Calculated properties

* gaseous PbI4: PBE0-D3(BJ) central-atom-to-ligand Pb-I distance 2.745 Å, IAO partial charge of the central Pb atom 0.56 e, Q_Bader of the central Pb 1.03 e